First-principles data

tetragonal NpOs₂Si₂ [I4/mmm] was studied in r2SCAN, where its average DOS within approximately ±0.2 eV of the Fermi level equals 0.542 states/eV per atom, its spin polarisation near the Fermi level equals 14.28 % and its maximum atom-resolved spin moment equals 3.571 Bohr magnetons. orthorhombic Co₂NiCuAl₄ [Amm2] was studied in r2SCAN+rVV10, where its ΔEf equals -0.47 eV per atom. Within PBEsol, InSbS3Se [P1] (remark: doubtful: it relaxed to a cell whose proportions differ from the given one's by over 8%) is found to have a direction-averaged hole mass mh (harmonic mean) of 0.438 m_e, a Voigt–Reuss–Hill shear modulus of 7.68 GPa, a Young's modulus (Voigt–Reuss–Hill average) of 19.66 GPa, a Poisson's ratio from the Hill-averaged bulk and shear moduli of 0.279 and a polycrystalline P-wave velocity of 2.477 km/s. cubic Pb₂FeAsO₆ [Fm-3m] was studied in optB88-vdW+SOC (remark: not the ground state), where its theoretical energy band gap equals 0.40 eV.